Calculated properties

Calculations on one impact of a neutral 15 eV He atom on bare W(100) (incident along the normal, on a line that passes 1.45 Å from W at the top and 1.35 Å from W 1.5 Å below the top, slab at 0 K, at the moment of the greatest force on the projectile) with RPBE on r²SCAN geometries (remark: not checked against measurements; one trajectory, not a mean) yield a potential energy (relative to the slab at rest and the projectile far away) of 13.32 eV. Calculations on one impact of a neutral 75 eV Ar atom on bare Si(100)-p(2×2) surface with asymmetric dimers (normally incident on a substrate at 0 K, aimed 0.1 Å off the outermost silicon atom, along a line 0.10 Å from top-layer silicon and 1.82 Å from silicon 1.4 Å beneath the top, when the projectile experiences its largest force) with r²SCAN+rVV10 on r²SCAN geometries (remark: not checked against measurements; one trajectory, not a mean) yield a potential energy (relative to the slab at rest and the projectile far away) of 29.57 eV.